First-principles data

Task: estimate the r²SCAN+rVV10 result for α-Sb2Te3.
Answer: density ρ 6.33 g/cm3, energy relative to the most stable decomposition products -36 meV atom⁻¹ and cohesive energy 2.75 eV per atom
In experiments on it, the density is 6.44 g/cm³ (298 K) and the cohesive energy is 2.53 eV per atom (heats of formation).